{"compound": "Zr4N", "space_group": "Pm-3m", "system": "neutral Zr-site vacancy (12-fold site), supercell size: 40 atoms", "method": "r²SCAN", "average displacement of first-nearest-neighbor atoms away from the defect site [Å]": 0.028, "maximum change in position of a host atom [Å]": 0.043}